Calculated properties

| Formula | Space group | Case | Functional | Density of electronic states g(E) within roughly 0.4 eV on either side of the Fermi level [states/eV per atom] |
|---|---|---|---|---|
| Ti5Mo2C7 | R-3m | V substituting for Ti (site 1 of 3), 20% V | r2SCAN | 0.313 |